With DFT-r2SCAN, we obtain for monoclinic Al<sub>3</sub>GaBP<sub>5</sub> in No. 8 a mean separation ⟨d⟩ between boron and its 4 closest neighbors of 2.078 angstrom and a mean separation ⟨d⟩ between gallium and its 4 closest neighbors of 2.354 angstrom.
With DFT-HSE06, we obtain for Li4Al2GaBSe8 in C2 a mean separation ⟨d⟩ between boron and its 4 closest neighbors of 2.084 angstrom and a mean separation ⟨d⟩ between gallium and its 4 closest neighbors of 2.397 angstrom.
With DFT-r2SCAN, we obtain for GaB3P4 in Amm2 a mean separation ⟨d⟩ between boron and its 4 closest neighbors of 2.024 angstrom.